Simulation summary

crystal & space group & functional & largest atom-resolved magnetic moment [Bohr magnetons] & saturation magnetic polarisation J$_{s}$ [T] & energy advantage of parallel spin alignment over the best alternative arrangement [meV per magnetic atom] \\
\hline
CrLiO$_{8}$V$_{6}$ & C2/m & r2SCAN+U & 2.44 & 0.00 & -263 \\